Calculated properties

compound, symmetry, functional, atomic volume [Å³ per atom]
NiLi2NaGe3, Cmcm, r²SCAN+rVV10, 19
Y2S, R-3m, DFT-r2SCAN, 26
Al2SbP, I-42d, r²SCAN+rVV10, 24
Cd3AsI3, Pm, r²SCAN+rVV10, 37